DFT results

We ran r2SCAN+rVV10 on Bi2Cu4ThO4S4 (I4/mmm) (spin polarisation off) and found that its theoretical density is 7.50 g/cm^3, its E_coh per atom is 4.72 eV atom⁻¹ and its density of states at the Fermi energy is 0.49 per eV per atom.
When CrUO4 (Pbcn) is calculated with r2SCAN+U, the theoretical density is 8.00 g/cm^3 and the energy above the lowest-energy combination of other phases is -31 meV/atom.
In the lab, Na2Mo2O7 (Cmce) shows a density of 3.53 g/cm³ (orthorhombic). We ran DFT (r2SCAN) on Na2Mo2O7 (Cmce) and found that its theoretical density is 3.71 g/cm^3, its energy above the lowest-energy combination of other phases is -18 meV/atom and its E_coh per atom is 5.23 eV atom⁻¹.
When LaYO3 (C2/m) is calculated with DFT (PBEsol), the theoretical density is 6.31 g/cm^3 and the energy above the lowest-energy combination of other phases is 43 meV/atom.
We ran r2SCAN+rVV10 on Cs3MgCl5 (I4/mcm) and found that its theoretical density is 3.28 g/cm^3, its energy above the lowest-energy combination of other phases is 17 meV/atom and its E_coh per atom is 3.52 eV atom⁻¹.
We ran r2SCAN+rVV10 on TiVO4 (Pmma) and found that its theoretical density is 4.06 g/cm^3, its energy above the lowest-energy combination of other phases is 45 meV/atom and its E_coh per atom is 6.53 eV atom⁻¹.
When KSc4Zr6C9F2 (R-3m) is calculated with r2SCAN+rVV10, the theoretical density is 5.16 g/cm^3, the energy above the lowest-energy combination of other phases is 67 meV/atom, the E_coh per atom is 6.93 eV atom⁻¹ and the density of states at the Fermi energy is 0.14 per eV per atom.
When Zr4Al4C7 (P-3m1) is calculated with DFT (r2SCAN), the theoretical density is 5.01 g/cm^3, the energy above the lowest-energy combination of other phases is 34 meV/atom, the E_coh per atom is 6.67 eV atom⁻¹ and the density of states at the Fermi energy is 0.14 per eV per atom.
We ran BEEF-vdW on Li12Ni9Al26Si (P-3m1) and found that its theoretical density is 3.46 g/cm^3, its energy above the lowest-energy combination of other phases is 49 meV/atom and its density of states at the Fermi energy is 0.17 per eV per atom.
When Ti11Mo10Al59 (P2/m) is calculated with DFT (r2SCAN), the theoretical density is 4.20 g/cm^3, the energy above the lowest-energy combination of other phases is 22 meV/atom, the E_coh per atom is 4.38 eV atom⁻¹ and the density of states at the Fermi energy is 0.29 per eV per atom.
We ran r2SCAN+rVV10 on K3CaY3Sc6Ni6Bi8Se3 (P3m1) and found that its theoretical density is 6.40 g/cm^3, its energy above the lowest-energy combination of other phases is 131 meV/atom, its E_coh per atom is 4.28 eV atom⁻¹ and its density of states at the Fermi energy is 0.39 per eV per atom.
We ran optB88-vdW on ScAl2Te4 (R-3m) and found that its theoretical density is 4.61 g/cm^3, its energy above the lowest-energy combination of other phases is 72 meV/atom and its density of states at the Fermi energy is 0.49 per eV per atom.